Crystal	Case	Functional	Remark	ΔEB(Ga 1s, initial state) with respect to the pristine-film Ga average [eV]	Ga 1s binding energy shift without final-state effects, relative to the same atom in the absence of the defect [eV]
amorphous InGaO_x (In/Ga = 2/1)	Ga atom (bonded to 5 O; 3.74 Å from the defect) at an O vacancy (charge +2; the missing O was bonded to 2 In and 2 Ga; nearest metals In at 2.1 Å, Ga at 2.2 Å, In at 2.2 Å, Ga at 2.5 Å and Ga at 3.7 Å)	r2SCAN meta-GGA	not checked against measurements; a learned potential made the glass; without the cell's charged background, about 0.2 eV higher per unit of positive charge; with the core hole its sign may differ	0.58	0.10
amorphous InGaO_x (In/Ga = 1/5)	Ga atom (bonded to 4 O; 3.62 Å from the defect) at an O vacancy holding one H (charge -1; as H on metal; the missing O was bonded to 4 Ga; nearest metals Ga at 1.4 Å, Ga at 1.8 Å, Ga at 2.3 Å, Ga at 2.5 Å and Ga at 3.3 Å)	r2SCAN meta-GGA	not checked against measurements; a learned potential made the glass; it may ionize in a larger cell; metals trap two of the electrons, and in HSE06 such forms are almost never as stable as charge +1; without the cell's charged background, about 0.2 eV higher per unit of positive charge; with the core hole its sign may differ	0.07	-0.32
amorphous indium gallium zinc oxide with an atomic ratio of In:Ga:Zn = 1:2:1	Ga atom (bonded to 5 O; 3.42 Å from the defect) at interstitial H (charge +1; as a hydroxyl; nearest metals Ga at 2.3 Å, In at 2.6 Å, Ga at 2.8 Å, Ga at 2.8 Å and Ga at 2.9 Å)	r2SCAN meta-GGA	not checked against measurements; a learned potential made the glass; without the cell's charged background, about 0.2 eV higher per unit of positive charge; with the core hole its sign may differ	0.20	0.03
amorphous GaZnO_x (Ga/Zn = 1/2)	Ga atom (neighbours O at 1.84, 1.87 and 1.92 Å; H at 1.54 Å; nearest metal Ga at 3.06 Å; 1.54 Å from the defect) at an O vacancy holding two H (charge 0; as two H on metals; the missing O was bonded to 1 Ga and 3 Zn; nearest metals Zn at 2.0 Å, Ga at 2.2 Å, Zn at 2.3 Å, Zn at 2.3 Å and Ga at 3.3 Å)	r2SCAN meta-GGA	not checked against measurements; a learned potential made the glass; with the core hole its sign may differ	0.07	-0.39
amorphous Ga2O3	Ga atom (bonded to 5 O; 3.66 Å from the defect) at an O vacancy holding one H (charge +1; as H on metal; the missing O was bonded to 3 Ga; nearest metals Ga at 2.0 Å, Ga at 2.0 Å, Ga at 2.2 Å, Ga at 3.1 Å and Ga at 3.3 Å)	r2SCAN meta-GGA	not checked against measurements; a learned potential made the glass; without the cell's charged background, about 0.2 eV higher per unit of positive charge; with the core hole its sign may differ	0.30	0.14
amorphous In-Ga oxide (In:Ga = 1:1)	Ga atom (bonded to 4 O; to 5 O without the defect; 2.47 Å from the defect) at an O vacancy holding one H (charge -1; as H on metal; the missing O was bonded to 2 In and 2 Ga; nearest metals Ga at 2.3 Å, In at 2.3 Å, Ga at 2.5 Å, In at 2.7 Å and Ga at 2.8 Å)	r2SCAN meta-GGA	not checked against measurements; a learned potential made the glass; it may ionize in a larger cell; metals trap two of the electrons, and in HSE06 such forms are almost never as stable as charge +1; without the cell's charged background, about 0.2 eV higher per unit of positive charge; with the core hole its sign may differ	0.15	0.06
amorphous Ga-Zn oxide (Ga:Zn = 5:1)	Ga atom (bonded to 4 O; 2.99 Å from the defect) at an O vacancy (charge 0; the missing O was bonded to 3 Ga; nearest metals Ga at 1.5 Å, Ga at 1.7 Å, Ga at 2.9 Å, Ga at 3.0 Å and Zn at 3.5 Å)	r2SCAN meta-GGA	not checked against measurements; a learned potential made the glass; with the core hole its sign may differ	0.13	-0.12
amorphous GaZnO_x (Ga/Zn = 2/1)	Ga atom (bonded to 4 O; 3.75 Å from the defect) at an O vacancy holding two H (charge 0; as two H on metals; the missing O was bonded to 3 Ga; nearest metals Ga at 1.8 Å, Ga at 2.1 Å, Ga at 2.2 Å, Zn at 3.4 Å and Ga at 3.5 Å)	r2SCAN meta-GGA	not checked against measurements; a learned potential made the glass; with the core hole its sign may differ	-0.15	-0.34
amorphous indium gallium zinc oxide with an atomic ratio of In:Ga:Zn = 2:3:1	Ga atom (bonded to 4 O and 1 H; to 4 O without the defect; 1.69 Å from the defect) at interstitial H (charge -1; as H on metal; nearest metals Zn at 1.6 Å, Ga at 1.7 Å, Ga at 3.2 Å, Ga at 3.5 Å and Zn at 3.6 Å)	r2SCAN meta-GGA	not checked against measurements; a learned potential made the glass; usually not the lowest form at this charge; without the cell's charged background, about 0.2 eV higher per unit of positive charge; with the core hole its sign may differ	-0.11	-0.37
amorphous In-Ga oxide (In:Ga = 1:2)	Ga atom (bonded to 5 O; 3.63 Å from the defect) at an O vacancy holding one H (charge -1; as H on metal; the missing O was bonded to 3 Ga; nearest metals Ga at 2.0 Å, Ga at 2.0 Å, Ga at 2.6 Å, In at 3.2 Å and Ga at 3.3 Å)	r2SCAN meta-GGA	not checked against measurements; a learned potential made the glass; metals trap two of the electrons, and in HSE06 such forms are almost never as stable as charge +1; without the cell's charged background, about 0.2 eV higher per unit of positive charge; with the core hole its sign may differ	0.20	-0.07
amorphous GaZnO_x (Ga/Zn = 1/1)	Ga atom (bonded to 4 O; 2.38 Å from the defect) at interstitial H (charge +1; as a hydroxyl; nearest metals Ga at 2.4 Å, Ga at 2.5 Å, Zn at 2.8 Å, Zn at 2.8 Å and Ga at 3.0 Å)	r2SCAN meta-GGA	not checked against measurements; a learned potential made the glass; without the cell's charged background, about 0.2 eV higher per unit of positive charge; with the core hole its sign may differ	0.43	0.71
amorphous indium gallium zinc oxide with an atomic ratio of In:Ga:Zn = 1:1:4	Ga atom (bonded to 4 O; 3.60 Å from the defect) at an O vacancy holding one H (charge +1; as H on metal; the missing O was bonded to 2 In and 2 Zn; nearest metals In at 1.9 Å, Zn at 2.0 Å, Zn at 2.2 Å, In at 3.0 Å and Ga at 3.0 Å)	r2SCAN meta-GGA	not checked against measurements; a learned potential made the glass; without the cell's charged background, about 0.2 eV higher per unit of positive charge; with the core hole its sign may differ	0.14	-0.04
amorphous InGaZnO4	Ga atom (bonded to 4 O; 3.91 Å from the defect) at an O vacancy holding one H (charge -1; as H on metal; the missing O was bonded to 1 In, 2 Ga and 1 Zn; nearest metals Zn at 1.9 Å, Ga at 1.9 Å, In at 2.5 Å, Ga at 2.9 Å and Ga at 3.1 Å)	r2SCAN meta-GGA	not checked against measurements; a learned potential made the glass; it may ionize in a larger cell; metals trap two of the electrons, and in HSE06 such forms are almost never as stable as charge +1; includes a lasting rearrangement of the glass; without the cell's charged background, about 0.2 eV higher per unit of positive charge; with the core hole its sign may differ	0.02	0.16
amorphous indium gallium zinc oxide with an atomic ratio of In:Ga:Zn = 3:2:1	Ga atom (bonded to 4 O; 3.43 Å from the defect) at interstitial H (charge -1; as a hydroxyl; nearest metals Ga at 2.5 Å, In at 2.6 Å, Zn at 2.6 Å, Zn at 3.0 Å and In at 3.1 Å)	r2SCAN meta-GGA	not checked against measurements; a learned potential made the glass; it may ionize in a larger cell; metals trap two of the electrons, and in HSE06 such forms are almost never as stable as charge +1; includes a lasting rearrangement of the glass; without the cell's charged background, about 0.2 eV higher per unit of positive charge; with the core hole its sign may differ	-0.21	-0.24
amorphous indium gallium zinc oxide with an atomic ratio of In:Ga:Zn = 1:4:1	Ga atom (bonded to 4 O; 3.02 Å from the defect) at interstitial H (charge -1; as a hydroxyl; nearest metals Ga at 2.3 Å, Zn at 2.6 Å, Ga at 2.6 Å, In at 2.8 Å and Zn at 2.9 Å)	r2SCAN meta-GGA	not checked against measurements; a learned potential made the glass; metals trap two of the electrons, and in HSE06 such forms are almost never as stable as charge +1; includes a lasting rearrangement of the glass; without the cell's charged background, about 0.2 eV higher per unit of positive charge; with the core hole its sign may differ	0.00	0.17
amorphous In-Ga-Zn oxide (In:Ga:Zn = 1:1:2)	Ga atom (with a share of the trapped electrons; neighbours O at 1.87, 1.90 and 1.90 Å; nearest metal Zn at 2.42 Å; 1.63 Å from the defect) at an O vacancy with one H 3.4 Å away (charge -1; as H on metal; the missing O was bonded to 1 Ga and 3 Zn; the metals nearest to the vacant site are Zn at 1.5 Å, Ga at 1.6 Å, Zn at 2.8 Å, Zn at 3.3 Å and Zn at 3.4 Å)	r2SCAN meta-GGA	not checked against measurements; a learned potential made the glass; metals trap two of the electrons, and in HSE06 such forms are almost never as stable as charge +1; without the cell's charged background, about 0.2 eV higher per unit of positive charge; with the core hole its sign may differ	-0.22	0.34